| crystal | symmetry | case | method | remark | result |
|---|---|---|---|---|---|
| MgRhAl5 | P4/mmm, tetragonal | - | r²SCAN | - | reflectance (450 nm) 66 %; reflectance (550 nm) 72 %; reflectance (633 nm) 70 %; reflectance (650 nm) 70 % |
| Tl3Cr2PaSe6 | C2/m, monoclinic | - | r2SCAN+rVV10 | - | states at Fermi level with spin-orbit coupling 0.50 per eV per atom |
| Zr2PdAu | Pmc21, orthorhombic | - | r²SCAN | metallic, and in good metals electrons carry most of the heat | bulk over shear modulus 3.90; longitudinal sound speed 4.34 km/s; transverse sound speed 1.90 km/s; mean sound speed 2.14 km/s; Debye temperature 236 K; minimum lattice thermal conductivity 0.62 W/(m K) |
| BaCaAuSi3 | Fmmm, orthorhombic | - | r²SCAN | - | mean Bader basin volume (Ba) 25.6 Å³; mean Bader basin volume (Ca) 15.4 Å³; mean Bader basin volume (Au) 29.7 Å³; mean Bader basin volume (Si) 24.4 Å³ |
| Fe(AsF3)2(AsF6)2 | P21/c, monoclinic | - | r2SCAN+U+rVV10 shifted to the HSE06 gap | - | onset of direct absorption at 1 per μm 6.24 eV; calculated onset above band gap 2.15 eV; onset of direct absorption at 10 per μm 6.71 eV; direct absorption at 589 nm 0.00 per μm; efficiency of an ideal solar cell 0.5 μm thick by direct absorption 0.0 % |
| Zr3Ni4Si4 | Immm, orthorhombic | - | r²SCAN | - | energy of formation -0.9 eV/atom |
| Rb4SbBr | C2/c, monoclinic | - | r2SCAN+rVV10 | - | volume 53 Å³/atom |
| Sr2TaN3 | Cmc21, orthorhombic | - | r2SCAN+SOC | - | valence spin splitting 1 meV; conduction spin splitting 0.00 meV; conduction spin splitting coefficient α 0.06 eV Å |
| Sr2RuAuN | P4/mmm, tetragonal | - | r²SCAN | - | absorption of a small sphere in water (400 to 700 nm) 32 μm²/μm³; absorption of a small sphere in water (700 to 1350 nm) 6.7 μm²/μm³ |
| La2IrAl3 | R-3m, rhombohedral | - | r²SCAN | - | resistivity times mean free path along worst axis 23.6 ×10⁻¹⁶ Ω m² |
| Na4LiBiO5 | C2/m, monoclinic | - | r²SCAN | - | nearest neighbours (Li–O) 2.02 Å; nearest neighbours (Bi–O) 2.08 Å; nearest neighbours (Na–O) 2.29 Å |
| Y2Ir3AlSi4 | P-4m2, tetragonal | Ir-193 Mossbauer data | r²SCAN | - | mean isomer shift against Ir metal 0.86 mm/s |
| MnSe2O5 | Pbcn, orthorhombic | - | r2SCAN+U | - | field gradient Vzz (Mn) -1.12 ×10²¹ V/m²; field gradient's asymmetry (Mn) 0.67; quadrupole coupling size (Mn) 8.90 MHz; highest NQR line (Mn) 2.49 MHz; field gradient Vzz (Se) -36.7 ×10²¹ V/m²; field gradient's asymmetry (Se) 0.46 |
| Sr3Pd2Ga9 | Immm, orthorhombic | - | r²SCAN | - | plasma frequency 3.34 eV; rms Fermi velocity 4.84 ×10⁵ m/s; resistivity times mean free path 23.2 ×10⁻¹⁶ Ω m²; lowest plasma frequency 2.83 eV; highest plasma frequency 3.85 eV; resistivity times mean free path along best axis 19.5 ×10⁻¹⁶ Ω m² |
| Mn6GaGe | P-6m2, hexagonal | - | r²SCAN | - | permittivity at 633 nm (ε1) 1.4; permittivity at 633 nm (ε2) 19 |
| V5P2N | Pbam, orthorhombic | - | r²SCAN | - | bulk modulus 235 GPa |